{"formula": "W diffusion along the Σ7 (0001) twist grain boundary in hcp Ru", "xc": "DFT (PBEsol)", "remark": "the same calculation in r2SCAN missed its lab check", "energy of the substitutional W above the most stable state of W there [eV]": 0.00, "energy of the pair of substitutional W and a vacancy on Ru sites above the most stable state of W there [eV]": 1.95}
{"formula": "wurtzite GaN", "sg": "P63mc", "case": "Be on Ga's site next to Fe on Ga's site, charge 0, spin 3, about C1 symmetry, nucleus: Ga with 4 N at 1.95 Å, 3.17 Å from the atom with the most spin", "xc": "HSE06 hybrid DFT", "remark": "a state with opposed spins is lower; not HSE06's ground state; the isotropic part lacks core polarization", "isotropic ⁶⁹Ga hyperfine coupling a [MHz]": 5.33, "axial ⁶⁹Ga hyperfine coupling b (A∥ = a + 2b) [MHz]": 0.84}